formula & symmetry & system & method & remark & principal ¹¹⁹Sn hyperfine coupling constant of smallest magnitude [MHz] & intermediate-magnitude principal value of the ¹¹⁹Sn hyperfine tensor [MHz] & principal ¹¹⁹Sn hyperfine coupling constant of largest magnitude [MHz] \\
\hline
rutile SnO2 & P42/mnm & interstitial O, charge +1, spin 1/2, about C1 symmetry, nucleus: Sn with 6 O at 1.96 to 2.10 Å, 2.09 Å from the atom with the most spin & HSE & the isotropic part lacks core polarization & 34.4 & 42.9 & 44.2 \\